Calculated properties

Hf₀.₅Zr₀.₅O₂:(Gd,F) in the polar Pca2₁ phase, 3.12% cation-site Gd and 1.56% anion-site F, relaxed lattice parameters and positions (zero stress), one Zr₁₆Hf₁₅GdO₆₃F SQS, no configurational averaging by r2SCAN+rVV10 → mean static dielectric constant at fixed strain 22.9, κ along the long axis a (static, fixed strain) 20.0, κ along b (static, fixed strain) 24.6, polar-axis (c) static dielectric constant, strain-clamped 24.1
HfO₂:Er (Pca2₁, 12.5% cation-site substitution, 3.12% of O sites vacant for charge balance), relaxed lattice parameters and positions (zero stress), one Hf₂₈Er₄O₆₂ SQS, no configurational averaging by HSE06 → mean static dielectric constant at fixed strain 21.6, κ along the long axis a (static, fixed strain) 18.7, κ along b (static, fixed strain) 21.9, polar-axis (c) static dielectric constant, strain-clamped 24.4
(Y, Nb) co-doped SrTiO₃ perovskite (1 Y and 1 Nb on Ti sites per 4 f.u.), lowest-energy configuration found, zero stress, space group P1, pseudocubic axes a ≤ b ≤ c, single-domain response at 0 K and constant strain by LDA (remark: the same calculation in r2SCAN+rVV10 missed its lab check; the cell is polar, so this may be a frozen ferroelectric's response; omits the quantum motion that keeps real SrTiO3 non-polar) → ⟨εs⟩ 46.0, static dielectric constant along a 40.1, total (electronic + ionic) dielectric constant along b 38.9, static dielectric tensor component εcc 59.0
HfO₂:Ba (Pca2₁, 3.12% cation-site substitution, 1.56% of O sites vacant for charge balance), (111) film, in-plane biaxial strain -2%, a single quasi-random Hf₃₁BaO₆₃ configuration by LDA (remark: not checked against measurements) → mean static dielectric constant at fixed strain 20.6, out-of-plane static dielectric constant at fixed strain 21.9, mean electronic dielectric constant 5.17, κ along the long axis a (static, fixed strain) 18.4, κ along b (static, fixed strain) 21.4, polar-axis (c) static dielectric constant, strain-clamped 21.9
HfO₂:Er (Pca2₁, 6.25% cation-site substitution, 1.56% of O sites vacant for charge balance), (001) film, in-plane biaxial strain +2%, a single quasi-random Hf₃₀Er₂O₆₃ configuration by LDA (remark: not checked against measurements) → mean static dielectric constant at fixed strain 23.0, out-of-plane static dielectric constant at fixed strain 23.0, mean electronic dielectric constant 5.09, κ along the long axis a (static, fixed strain) 20.3, κ along b (static, fixed strain) 25.8, polar-axis (c) static dielectric constant, strain-clamped 23.0
HfO₂:Ca (Pca2₁, 6.25% cation-site substitution, 3.12% of O sites vacant for charge balance), (111) film, in-plane biaxial strain +2%, a single quasi-random Hf₃₀Ca₂O₆₂ configuration by LDA (remark: not checked against measurements) → mean static dielectric constant at fixed strain 24.3, out-of-plane static dielectric constant at fixed strain 25.5, mean electronic dielectric constant 5.01, κ along the long axis a (static, fixed strain) 21.5, κ along b (static, fixed strain) 25.4, polar-axis (c) static dielectric constant, strain-clamped 26.1
ZrO₂ in the tetragonal P42/nmc phase with 6.25% aluminum and 3.12% tungsten substitution on the cation sublattice, relaxed lattice parameters and positions (zero stress), one Zr₂₉Al₂WO₆₄ SQS, no configurational averaging by r2SCAN+rVV10 (remark: this method missed its lab check; the tetragonal cell is distorted, and is tetragonal only on average) → mean static dielectric constant at fixed strain 39.8, minimum principal value of the static relative permittivity tensor at fixed strain 18.7, intermediate principal low-frequency dielectric constant at constant strain, ionic plus electronic 43.4, largest principal static εr at constant strain 57.4
rutile TiO2 with 2 Sc for Ti and 1 O vacancy in 8 formula units, lowest arrangement found, (110) film clamped to the lattice of IrO2, space group Imm2, the ideal rutile cell's axes a ≤ b, single domain at 0 K and fixed strain by PBEsol (remark: the same calculation in r2SCAN+rVV10 missed its lab check; for one orientation of the dopants; undoped rutile TiO2 comes out much too soft) → ⟨εs⟩ 40.7, out-of-plane static dielectric constant 19.1, static dielectric constant along a 30.5, total (electronic + ionic) dielectric constant along b 30.5, static dielectric tensor component εcc 61.3
polar orthorhombic (space group No. 29) HfO₂ co-substituted with Y (12.5% of cation sites) and Si (6.25% of cation sites) plus compensating O-site vacancies (3.12% of O sites), relaxed lattice parameters and positions (zero stress), one Hf₂₆Y₄Si₂O₆₂ SQS, no configurational averaging by r²SCAN (remark: the polar phase is strongly distorted) → mean static dielectric constant at fixed strain 30.9, κ along the long axis a (static, fixed strain) 20.2, κ along b (static, fixed strain) 27.3, polar-axis (c) static dielectric constant, strain-clamped 45.2
Sr-doped monoclinic HfO₂ (P21/c) with Sr on 3.12% of cation sites and charge-compensating vacancies on 1.56% of O sites, lattice-matched to the polar phase's (001) plane under 0% biaxial strain, own minimum-energy orientation, cation disorder from a single Hf₃₁SrO₆₃ SQS by r2SCAN+rVV10 (remark: not checked against measurements) → mean static dielectric constant at fixed strain 17.4, clamped static out-of-plane κ for the long axis along the film normal and the 2-fold axis in the film plane 14.9, mean electronic dielectric constant 4.56, minimum principal value of the static relative permittivity tensor at fixed strain 14.5, intermediate principal low-frequency dielectric constant at constant strain, ionic plus electronic 18.7, largest principal static εr at constant strain 19.1
monoclinic (P21/c) ZrO2 with Sn on 3.12% of the cation sites and uncompensated vacancies on 1.56% of the O sites, stress-free, one quasi-random Zr31SnO63 cell by r²SCAN (remark: not checked against measurements) → mean static dielectric constant at fixed strain 20.9, mean electronic dielectric constant 4.97, minimum principal value of the static relative permittivity tensor at fixed strain 17.3, intermediate principal low-frequency dielectric constant at constant strain, ionic plus electronic 21.9, largest principal static εr at constant strain 23.4
t-ZrO₂:Ga (P42/nmc) with 12.5% Ga on the cation sublattice and 3.12% charge-compensating V_O on the O sublattice, lattice-matched to the polar phase's (111) plane under -2% biaxial strain, own minimum-energy orientation, cation disorder from a single Zr₂₈Ga₄O₆₂ SQS by PBEsol (remark: the same calculation in r2SCAN+rVV10 missed its lab check; the tetragonal cell is distorted, and is tetragonal only on average) → mean static dielectric constant at fixed strain 28.6, static permittivity normal to the film at fixed strain, with its fourfold axis at about 55° to the film's normal 27.3, minimum principal value of the static relative permittivity tensor at fixed strain 24.3, intermediate principal low-frequency dielectric constant at constant strain, ionic plus electronic 28.2, largest principal static εr at constant strain 33.4